When an O atom (of a hydroxyl; neighbours Ga at 1.86 Å (which has 4 O), Ga at 1.93 Å (4 O); H at 0.997 Å; 1.0 Å from the defect) at interstitial H (charge +1; as a hydroxyl; nearest metals Ga at 2.4 Å, Ga at 2.5 Å, Zn at 2.9 Å, Zn at 3.1 Å and Ga at 3.2 Å) in low-density non-crystalline InGaZnO4 (mass density 5.24 g/cm³) is calculated with HSE06 on r2SCAN geometries (remark: such values missed their lab check; a learned potential made the glass), the ¹⁷O QCC (C_Q) is 7.75 MHz and the electric field gradient asymmetry parameter is 0.41.